Calculated properties

At the DFT (PBE) level, F_{O} in CsCuO (#63) (12.5% F-doped) shows a calculated energy gap between occupied and unoccupied states of 0.362 eV.
At the DFT (PBEsol) level, the (010) surface of RbCuBr3 (Pbcn) (6.1 Å film) (remark: not the ground state) shows an electron affinity χ of 4.8 eV.
According to PET-MAD-S 1.6 (machine-learned potential), the SnGe (0001) surface (#166) (H-terminated 21.2 Å slab) has a surface energy referenced to the bulk and molecular H2 of 0.520 J/m².
According to DFT (PBEsol), Va_{Al}⁰ in WAl12 (#204) (26 atoms per supercell) has a near-Fermi-level density of states (DOS, window half-width ≈ 0.4 eV) of 0.425 states/eV per atom.
According to PET-MAD-S 1.6 (machine-learned potential), Ta2Nb2Mo2C3 (#12) has a ΔEf of -0.5 eV atom⁻¹.
At the DFT (PBEsol) level, a thin film exposing the (110) face of silica (thickness t ≈ 9 Å) shows an IP of 7.8 eV.
At the DFT (r2SCAN) level, the Mg3SSe2 (11-20) surface (#156) (6.2 Å thin film) shows an IP of 6.1 eV.
According to DFT (r2SCAN), 1T-tantalum disulfide has a near-Fermi-level density of states (DOS, window half-width ≈ 0.2 eV) of 0.454 states/eV per atom and an avg. Fermi velocity vF of 5.724 10⁵ m/s.
When Pd (fcc, Fm-3m) is measured, the mean surface energy is 2.1 J/m². According to MACE-MPA-0 (machine-learned potential), the (001) surface of Pd (Fm-3m) (7.7 Å film) has a surface energy per unit area of 1.6 J/m².
According to PET-OMat-S (machine-learned potential), the O1-lithium titanium disulfide (10-10) surface (11.7 Å thin film) has a surface energy per unit area of 0.5 J/m².
At the DFT (PBEsol) level, Va_{Te}⁰ in a sheet of MoSTe (36-atom simulation cell, biaxially strained in-plane by +1%) shows a calculated largest spacing between adjacent energy levels near the Fermi level of 0.489 eV and a calculated energy gap between occupied and unoccupied states of 0.489 eV.
At the HSE06@PBE level, the InGa2P3 (110) surface (#36) (11.7 Å thin film) shows an electron affinity χ of 3.5 eV.
According to DFT (PBEsol), Hf2CO (#166) has a unit-cell edge length a of 3.225 Å and a lattice parameter c of 15.83 Å.
At the DFT (PBEsol) level, the Mg3H2Cl4 (100) surface (#139) (3.6 Å thin film) shows a surface energy per unit area of 0.3 J/m².
At the revPBE level, TiGeSi2N4O2 (#1) shows a calculated Eg of 2.5 eV.
At the DFT (r2SCAN) level, the zincblende SiGe (110) surface (H-terminated 13.9 Å slab) shows a surface energy referenced to the bulk and molecular H2 of 0.239 J/m².
At the DFT (LDA) level, the WTiO4 (100) surface (#51) (7.9 Å thin film) (remark: doubtful: it includes the strain energy of another functional's geometry) shows a surface energy per unit area of 1.3 J/m².
According to DFT (PBEsol), the NiCo2SiGe (11-20) surface (#156) (3.8 Å thin film) has a calculated Eg of 0.0 eV.
When GaAs (ZnS type, F-43m) is measured, the band gap is 1.35 eV (298 K). According to HSE03, SC16 GaAs (Pa-3) has a calculated Eg of 0.0 eV.
At the DFT (PBEsol) level, the Hf4AuZn (100) surface (#12) (11.4 Å thin film) shows a surface energy per unit area of 2.8 J/m².
At the DFT (LDA) level, Sc2AlN3 (#139) shows a unit-cell edge length a of 3.074 Å, a lattice parameter c of 12.88 Å, a density of 4.338 g/cm^3, an average nearest-neighbor distance of 2.080 Å and an average bond length from Al to its 6 closest atoms of 2.135 Å.
When Y2O3 (cubic, Ia-3) is measured, the density is 5.03 g/cm³ (theoretical density). At the DFT (PBE) level, yttrium oxide (#167) shows a unit-cell edge length a of 5.805 Å, a lattice parameter c of 15.19 Å, a density of 5.075 g/cm^3, an average nearest-neighbor distance of 2.245 Å and an average bond length from Y to its 6 closest atoms of 2.305 Å.
According to DFT (PBEsol), F substituting for O (1-fold site) in PbTi2SnO6 (P4mm) (16.7% F) has a net μ_spin per cell of 0.919 μ_B and a maximum site-projected spin moment of 0.550 μ_B.
According to rigid-ion Morse (force field), BaSrZrTiO6 (Pmm2) (remark: doubtful: the cell and its end members may not have kept one structure) has an excess enthalpy over a mechanical mixture of P4mm Ba2ZrTiO6 and P4mm Sr2ZrTiO6 of 1.152 meV per atom.